Calculated properties

| compound | symmetry | system | measured | method | remark | result |
|---|---|---|---|---|---|---|
| V$_3$Mn$_3$Sn$_2$ | P-6m2 | - | - | PBEsol | - | theoretical energy band gap 0.0 eV |
| ZrO$_2$ | P4$_2$/nmc | (1 0 0) face, 7.2 Å thick | - | HSE06@PBE | - | IP 7.2 eV |
| Nb$_2$AsP | Imm2 | (0 1 0) face, 3.4 Å thick | - | WC+SOC | - | IP 4.9 eV |
| face-centered tetragonal In | - | (0 0 1) face, 4.3 Å thick | - | PBEsol | - | nearest-neighbor distance averaged over all atoms 3.193 Å; distance between the top and bottom atomic planes of the slab 2.067 Å |
| Sr$_2$HfZrO$_6$ | I4/m | - | - | PBEsol | - | conduction-band effective mass 0.66 m0 |
| GaAlO3 | Cm | Pb substituting for Al (4-fold site), 16.7% Pb | - | PBEsol | - | unit-cell edge length a 12.22 Å; cell length b 3.043 Å; c-axis length 5.840 Å; mean dopant–neighbour distance over the 4 closest atoms 2.148 Å; per-atom volume change ΔV/V$_0$ 5.307 % |
| Tl3Cl2I | P-6m2 | - | - | MACE-MPA-0 (machine-learned potential) | - | formation enthalpy -1.0 eV/atom |
| Ge2Sb4S3Te5 | Pm | - | - | r2SCAN+rVV10 | doubtful: the gap is so narrow that the bands may be crossed or inverted | theoretical energy band gap 0.1 eV |
| SnSi$_4$C$_5$ | Imm2 | - | - | GFN1-xTB (tight binding) | - | cell volume per atom 12 A^3/atom |
| Ge$_5$Si$_3$ | Cm | neutral V$_\text{Ge}$ (site 1 of 5), 32-site supercell | - | r2SCAN | - | theoretical energy of the lowest unoccupied state relative to the highest occupied state 0.000 eV |
| BiSb$_3$Se$_3$Te$_3$ | Pm | atomically thin sheet, layer number N = 1 | - | LDA | doubtful | IP 5.2 eV |
| 1T''-NbTe$_2$ | - | (0 1 0) face, 5.5 Å thick | - | PBEsol | - | electronic DOS in a window of about ±0.4 eV centered on the Fermi energy 0.600 states/eV per atom |
| RuNi | P4/mmm | (1 1 0) face, 9.1 Å thick | - | r2SCAN | - | work function 4.9 eV |
| Mg4S3Te | P3m1 | (11-20) surface, 4.2 Å film | - | rSCAN | doubtful: it includes the strain energy of another functional's geometry | surface energy σ 0.4 J/m2 |
| δ-Ni$_2$Al$_3$ | P-3m1 | - | - | PBE | - | electronic DOS in a window of about ±0.4 eV centered on the Fermi energy 0.292 states/eV per atom |
| SrSnP | P4/nmm | (1 0 0) face, 8.6 Å thick | - | PBEsol | - | electronic DOS in a window of about ±0.2 eV centered on the Fermi energy 0.361 states/eV per atom |
| Nb$_2$VSn | Ama2 | - | - | AM05 | doubtful | electronic DOS in a window of about ±0.4 eV centered on the Fermi energy 1.112 states/eV per atom |
| rock-salt InN | Fm-3m | (001) surface, 18.6 Å film | - | PBEsol | - | work function 4.3 eV |
| Mg$_3$NiO$_4$ | Pm-3m | - | - | PBE | not the ground state | cell volume per atom 9 A^3/atom |
| YSc$_2$N$_3$ | Cmcm | - | - | PBE | doubtful: the gap is so narrow that the bands may be crossed or inverted | theoretical energy band gap 0.1 eV |
| SnGe$_2$Si$_3$N$_8$ | C2 | In$_\text{Si}$ (site 1 of 2), substituted fraction x = 1/6 | - | PBEsol | - | total spin moment m$_s$ of the cell 0.998 μ_B; maximum site-projected spin moment 0.166 μ_B |
| Cu$_4$SnN$_4$ | P-43m | C$_\text{N}$, substituted fraction x = 1/16 | - | PBE | - | unit-cell edge length a 4.810 Å; mean dopant–neighbour distance over the 5 closest atoms 2.051 Å; per-atom volume change ΔV/V$_0$ 0.095 % |
| SnGe$_3$ | P3m1 | neutral V$_\text{Sn}$ (site 2 of 2), 32-atom supercell, Ge-rich conditions | - | LDA | doubtful | formation energy E$_f$ 0.5 eV |
| Li$_2$ZnGe | F-43m | Cu$_\text{Zn}$, substituted fraction x = 1/8 | - | rev-vdW-DF2 | - | electronic DOS in a window of about ±0.4 eV centered on the Fermi energy 0.074 states/eV per atom |
| PdNiInSb | Pmn21 | (100) surface, 7.3 Å film | - | r2SCAN+rVV10 | - | electronic DOS in a window of about ±0.2 eV centered on the Fermi energy 0.416 states/eV per atom |
| GeSi4 | Cm | Mg substituting for Si (site 6 of 8), 1 in 24 | Si0.8Ge0.2 (alloy, amorphous): optical gap 1.62 eV (film, hydrogenated (a-Si1-xGex:H), glow discharge) | PBE | - | theoretical largest energy gap near the Fermi level 0.373 eV; theoretical energy of the lowest unoccupied state relative to the highest occupied state 0.000 eV |
| PtPdSe$_2$S$_2$ | P2$_1$/c | - | - | PBE | doubtful: the gap is so narrow that the bands may be inverted | direction-averaged hole mass m$_h$ (harmonic mean) 0.537 m0 |
| CaBe2CS | P3m1 | (11-20) surface, 6.9 Å film | - | PBE | - | IP 3.5 eV |
| zinc-blende BeS | F-43m | - | - | SCAN | - | theoretical E$_g$^dir 6.213 eV |
| Ga$_2$SeS | C2/m | atomically thin sheet, layer number N = 1 | - | LDA | - | cleavage energy E$_{cl}$ 0.2 J/m2 |
| TaNbSi$_2$C$_4$ | P3m1 | - | - | PBEsol | - | electronic DOS in a window of about ±0.4 eV centered on the Fermi energy 0.368 states/eV per atom |
| W2S3Se | C2/m | - | - | r2SCAN+D3(BJ)-ATM | - | theoretical energy band gap 1.1 eV |